At the optB88-vdW//rev-vdW-DF2 level, the (103) ZrAl3 surface (space group I4/mmm, #139) (outer planes as cut: Al/Zr/Al/Zr at depths of 0.0/0.4/0.8/1.3 Å, axes: 4.0 × 4.0 × 17.3 Å) (remark: not checked against measurements) shows a surface energy (at mid-range chemical potentials) of 2.08 J/m^2. According to one-shot HSE06 on r2SCAN+rVV10 orbitals and geometries, a vacuum-separated HfO2 (001) slab containing 6 cation layers and constructed from the monoclinic structure (space group P21/c) (surface loading of 2 HF for every 26 Å² of each face) (remark: not checked against measurements) has a surface energy (mean of both faces, relative to the crystal and free HF at 0 K) of -0.68 J/m^2, a total energy referenced to the bulk monoclinic (P21/c) crystal and isolated HF molecules at T = 0 K of -185.9 meV per cation and a [E(slab + n HF) − E(bare slab) − n E(HF)]/n of -1.888 eV. At the LDA on r2SCAN+rVV10 geometries level, an isolated slab with 8 metal-atom layers built from bulk P42/nmc Hf0.5Zr0.5O2 in the (101) orientation (Miller indices referred to a 3.6 × 3.6 × 5.2 Å cell, alternating Hf and Zr planes, clean surface) (remark: not checked against measurements) shows a surface energy (mean of both faces) of 1.44 J/m^2, an energy above the bulk monoclinic (P21/c) polymorph of 337.9 meV per cation, an energy of the parent bulk crystal relative to the bulk monoclinic (P21/c) phase of 84.7 meV per cation and an absolute difference in E_vac between the top and bottom surfaces of 0.01 eV. At the LDA on r2SCAN+rVV10 geometries level, an isolated slab with 8 metal-atom layers built from bulk P42/nmc ZrO2 in the (110) orientation (bare slab, Miller indices for a 3.6 × 3.6 × 5.2 Å cell) (remark: not checked against measurements; it may have no barrier to the lower form; only metastable) shows a surface energy (mean of both faces) of 2.08 J/m^2, an energy above the bulk monoclinic (P21/c) polymorph of 484.2 meV per cation and an absolute difference in E_vac between the top and bottom surfaces of 0.01 eV. According to r2SCAN+rVV10, a freestanding anatase-phase (I41/amd) TiO2 nanosheet with (001) faces and 6 cation layers (double-sided adsorption, 8 H2O per side per (2×2) cell of 57 Å²) (remark: this method missed its lab check) has a surface energy (mean of both faces, relative to the crystal and free H2O at 0 K) of -0.95 J/m^2 and a [E(slab + n H2O) − E(bare slab) − n E(H2O)]/n of -1.026 eV. According to LDA on r2SCAN+rVV10 geometries, a free-standing rutile (P42/mnm) SnO2(100) slab with 6 cation layers ((2×1) cell, NH-for-O substitution at a coverage of 2 per 30 Å² on each side) (remark: not checked against measurements) has a surface energy (mean of both faces, relative to the crystal and free NH3 and H2O at 0 K) of 1.77 J/m^2, an energy relative to the bulk rutile (P42/mnm) phase and free NH3 and H2O at 0 K of 558.4 meV per cation and a substitution energy relative to the clean slab, per O replaced by NH, with NH3 as reactant and H2O as by-product (negative if exothermic) of 0.217 eV. At the RPBE//rev-vdW-DF2 level, the (10-15) surface of Ru (space group P63/mmc) (outer planes as cut: Ru/Ru/Ru/Ru at depths of 0.0/0.1/0.8/0.9 Å) (remark: not checked against measurements) shows a surface energy of 2.71 J/m^2. According to HSE06 on r2SCAN+rVV10 geometries, a free-standing (10-10) film of 4 cation layers cut from hexagonal (P-3m1) La2O3 (bare slab, Miller indices for a 3.9 × 3.9 × 6.1 Å cell) (remark: not checked against measurements; it may have no barrier to the lower form; only metastable) has a surface energy (mean of both faces) of 1.33 J/m^2, an energy relative to the bulk hexagonal (P-3m1) phase of 495.1 meV per cation and an absolute difference in E_vac between the top and bottom surfaces of 0.03 eV. At the LDA on r2SCAN+rVV10 geometries level, an unsupported monoclinic θ-Al2O3(001) film (C2/m, 6 cation layers) (indices based on a 11.8 × 2.9 × 5.6 Å unit cell, 2×1 supercell, coverage of 2 HCl per 34 Å² on each side) (remark: not checked against measurements) shows a surface energy (mean of both faces, relative to the crystal and free HCl at 0 K) of -0.24 J/m^2, an E_rel (refs. bulk R-3c α phase and free HCl, 0 K) of 85.1 meV per cation, an energy of the crystal that it was cut from relative to the bulk α (corundum, R-3c) phase of 127.8 meV per cation and a [E(slab + n HCl) − E(bare slab) − n E(HCl)]/n of -3.072 eV. According to r2SCAN+rVV10//rev-vdW-DF2, the (102) MoSi2 surface (space group I4/mmm, #139) (outer planes as cut: Si/Mo/Si/Si at depths of 0.0/0.4/0.9/1.2 Å, axes: 3.2 × 3.2 × 7.9 Å) (remark: not checked against measurements) has a surface energy of 2.71 J/m^2. At the r2SCAN+rVV10 on rescaled PBEsol geometries level, the (5 4 -1) surface of W (space group Im-3m) (unreconstructed, vicinal to (110)) (remark: not checked against measurements) shows a surface energy of 4.08 J/m^2.